Computed values

Within DFT (PBE), A7 Sb ((11$\bar{2}$0) plane strained biaxially by +2.25%) (remark: doubtful) is found to have a strain energy of 6.109 meV atom⁻¹.
MgZnO$_2$ [P4/mmm] ([100] axis strained by +2%, remaining dimensions unchanged) was studied in PET-OMAD-S (machine-learned potential), where its strain energy equals 3.632 meV atom⁻¹ and its uniaxial stress σ (positive in tension) equals 5.765 GPa.
Within DFT (PBE), CdZnSSe [P3m1] (under biaxial strain of +2% in the (0001) plane, other dimensions fixed) is found to have a strain energy of 6.550 meV atom⁻¹ and an avg. in-plane stress (+ = tension) of 2.273 GPa.
Within DFT-LDA, Li$_2$TaNbO$_6$ [C2] ((001) plane strained biaxially by -2.25%) is found to have a strain energy of 10.99 meV atom⁻¹ and an avg. in-plane stress (+ = tension) of -7.202 GPa.